First-principles data

We ran r2SCAN meta-GGA on MgBe3SiC3 (No. 11) and found that its magnetic moment per atom is 0.00 μB/atom.
We ran PBE0 on CuMn2Sb2O6(OH)4 (No. 14) and found that its magnetic moment per atom is 0.00 μB/atom.
When U4Os7Ge6 (No. 229) is calculated with r2SCAN meta-GGA, the magnetic moment per atom is 0.43 μB/atom.
When Li5AsSe (No. 123) is calculated with r2SCAN meta-GGA, the magnetic moment per atom is 0.00 μB/atom.
When HfTaCo4Al2 (No. 166) is calculated with r2SCAN meta-GGA, the magnetic moment per atom is 0.38 μB/atom.
When ScTi2CuB5 (No. 164) is calculated with r2SCAN meta-GGA, the magnetic moment per atom is 0.00 μB/atom.
When YWN3 (No. 161) is calculated with r2SCAN meta-GGA, the magnetic moment per atom is 0.00 μB/atom.
When Ru2NbAl (No. 225) is calculated with r2SCAN meta-GGA, the magnetic moment per atom is 0.00 μB/atom.
We ran HSE06+D3 on cubic perovskite TlMnCl3 (No. 221) and found that its magnetic moment per atom is 0.00 μB/atom.
We ran r2SCAN meta-GGA on Zr5Ta3N4 (No. 123) and found that its magnetic moment per atom is 0.00 μB/atom.
When Zr6FeSn2 (P-62m) is calculated with r2SCAN meta-GGA, the magnetic moment per atom is 0.00 μB/atom.
We ran DFT (PBE) on PaCo2Si2 (No. 139) and found that its magnetic moment per atom is 0.24 μB/atom.
When Cs2KAcI6 (R3) is calculated with r2SCAN+rVV10, the magnetic moment per atom is 0.00 μB/atom.
We ran r2SCAN meta-GGA on ScIr2Sb (No. 139) and found that its magnetic moment per atom is 0.00 μB/atom.
We ran r2SCAN+U on CsCr2F6 (No. 19) and found that its magnetic moment per atom is 0.00 μB/atom.
We ran r2SCAN meta-GGA on Fe3Ni4As4 (I-42m) and found that its magnetic moment per atom is 1.09 μB/atom.
When Li7CuO3(O2)4 (No. 8) is calculated with DFT (PBE), the magnetic moment per atom is 0.01 μB/atom.
We ran r2SCAN meta-GGA on V4GaC3 (No. 194) and found that its magnetic moment per atom is 0.00 μB/atom.
When LiBaAsP6 (P21/m) is calculated with r2SCAN meta-GGA, the magnetic moment per atom is 0.00 μB/atom.
When Cs3Sc2Br9 (R-3m) is calculated with r2SCAN+rVV10, the magnetic moment per atom is 0.00 μB/atom.
We ran HSE06 hybrid DFT on NaBeSb (No. 129) and found that its magnetic moment per atom is 0.00 μB/atom.
When NdAuBi2 (P4/nmm) is calculated with r2SCAN+rVV10 (remark: 4f moments left out), the magnetic moment per atom is 0.00 μB/atom.
When SrB2O4 (No. 14) is calculated with r2SCAN meta-GGA, the magnetic moment per atom is 0.00 μB/atom.
We ran DFT (PBE) on Na3TaSe4 (No. 217) and found that its magnetic moment per atom is 0.00 μB/atom.